First-principles data

| crystal | symmetry | method | remark | magnetic moment per atom [μ_B/atom] |
|---|---|---|---|---|
| Cl5 F1 Ti1 Zr1 | I4mm | PBEsol | not the ground state | 0.2 |
| Co2 Mn1 Ni2 | C2/m | PBEsol+SOC | - | 1.2 |